DFT results

PBEsol ΔSCF on r2SCAN+rVV10 geometries gives a C atom (in a molecule with no bond to the surface; bonded to 2 H and 2 C; C-C 1.49 to 1.52 Å) of intact adsorbed butanal on (101) surface of α-cristobalite SiO2 with a single-silanol density of 4.9 nm⁻² (coverage 0.61 per nm²) (remark: its lab check passed, but had no case like this; at best metastable, as a reacted form is lower) a BE(C 1s) relative to E_vac of the surface prior to adsorption (single-line experimental calibration) of 291.25 eV.